With DFT-r2SCAN, we obtain for Hf2TaWSi2 (space group Pmn21) (2 + 2 superlattice) a mean interatomic distance between tantalum and its 6 nearest neighbouring atoms of 2.651 Å. Calculations on tantalum niobium nitride (TaNbN$_{2}$) (space group No. 57) (2/2 superlattice) with DFT-r2SCAN yield a mean interatomic distance between tantalum and its 6 nearest neighbouring atoms of 2.198 Å.